Crystal; Symmetry; Case; Theory; Two-signed Seebeck coefficient at 300 K [μV/K]
TlGaAs2; Pmc2_1; temperature: 300, doping: 20; r²SCAN; -43